We ran DFT (PBEsol) on La6Pt4CuAuIn6 (#189) and found that its shear sound speed (polycrystalline) is 1.877 km s⁻¹ and its Debye temperature from elastic constants is 219.5 K.